Within r2SCAN, an O atom (bonded to 2 In and 2 Ga; 3.45 Å from the defect) at interstitial H (charge -1; as H on metal; nearest metals In at 1.8 Å, Ga at 2.9 Å, Ga at 3.0 Å, Ga at 3.2 Å and Ga at 3.3 Å) in amorphous oxide of In and Ga in the atomic ratio 1:1 (remark: such values missed their lab check; a learned potential made the glass; usually not the lowest form at this charge) is found to have a C_Q(¹⁷O) of -3.57 MHz and an electric-field-gradient (EFG) asymmetry η of 0.56. An O atom (bonded to 4 Zn; 2.86 Å from the defect) at interstitial H (charge +1; as a hydroxyl; nearest metals Zn at 2.5 Å, Zn at 2.5 Å, Ga at 2.7 Å, Zn at 2.9 Å and Zn at 3.3 Å) in amorphous oxide of Ga and Zn in the atomic ratio 1:5 was studied in r2SCAN (remark: such values missed their lab check; a learned potential made the glass), where its C_Q(¹⁷O) equals -1.38 MHz and its electric-field-gradient (EFG) asymmetry η equals 0.81. An O atom (bonded to 1 In and 2 Ga at 1.82 to 2.26 Å) (the higher in coupling of 2 such) in amorphous phase of In-Ga-Zn-O with 2:3:1 cation stoichiometry (no defects, quench #3) was studied in r2SCAN (remark: such values missed their lab check; a learned potential made the glass), where its C_Q(¹⁷O) equals 4.95 MHz and its electric-field-gradient (EFG) asymmetry η equals 0.57. An O atom (bonded to 4 Zn; 3.91 Å from the defect) at an O vacancy with one H 3.9 Å away (charge -1; as H on metal; the missing O was bonded to 1 In and 3 Zn; the metals nearest to the vacant site are In at 1.7 Å, Zn at 1.8 Å, In at 2.4 Å, In at 2.5 Å and Zn at 3.2 Å) in amorphous In-Zn oxide (In:Zn = 1:2) was studied in r2SCAN (remark: such values missed their lab check; a learned potential made the glass; it may ionize in a larger cell; metals trap two of the electrons, and in HSE06 such forms are almost never as stable as charge +1; includes a lasting rearrangement of the glass), where its C_Q(¹⁷O) equals -3.09 MHz and its electric-field-gradient (EFG) asymmetry η equals 0.85.